Calculated properties

When ordered W₀.₆Mo₀.₄ [Fmmm] (-1.2% (100) biaxial strain) is calculated with EAM (force field), the ΔE vs. the undeformed cell is 7.849 meV atom⁻¹ and the average in-plane normal stress (+ tensile, − compressive) is -6.627 GPa. When YSeH [P6̄m2] (+1.5% biaxial strain in (0001), no Poisson relaxation) is calculated with PET-OMat-S (machine-learned potential), the ΔE vs. the undeformed cell is 5.196 meV atom⁻¹ and the average in-plane normal stress (+ tensile, − compressive) is 3.162 GPa. We ran GGA-PBE on ordered Hf₀.₂₅Zr₀.₅Ti₀.₂₅O₂ [P4̄2m] (+1.5% (001) biaxial strain) and found that its ΔE vs. the undeformed cell is 5.395 meV atom⁻¹ and its average in-plane normal stress (+ tensile, − compressive) is 5.380 GPa. We ran GGA-PBEsol on PbSn2SSe2 [P-3m1] (-2.4% biaxial strain in the (11-20) plane) and found that its ΔE vs. the undeformed cell is 10.87 meV atom⁻¹ and its average in-plane normal stress (+ tensile, − compressive) is -2.787 GPa.